Hafnium substituting for titanium (Hf<sub>Ti</sub>) (site 1 of 2) in N4 Nb1 Ti2 Zr1 [No. 99] (1 in 8) was studied in r2SCAN+rVV10, where its electronic density of states near the Fermi level (within about 0.4 eV) equals 0.418 states/eV per atom.